According to r2SCAN meta-GGA, orthorhombic SrLaCuO₄ [No. 63] has a D_calc of 6.399 g/cc, an average nearest-neighbor distance of 2.113 Å, a lattice parameter a of 5.403 Å, a unit-cell edge length b of 12.55 Å and a unit-cell edge length c of 5.421 Å.